Calculations on an Os dopant on an In site ($\mathrm{Os_{In}}$) in c-In$_{2}$O$_{3}$ (charge +3, spin 1, on the In site with 6 O at a mean 2.19 Å, about C2 symmetry, nucleus: In with 6 O at 2.10 to 2.34 Å, 3.41 Å from the atom with the most spin, mean of 2 alike) with DD-PBE0 on HSE06 geometries (remark: the isotropic part lacks core polarization) yield an A$_{iso}$(¹¹⁵In) of 48.8 MHz and a b(¹¹⁵In) (A∥ = a + 2b) of 3.70 MHz.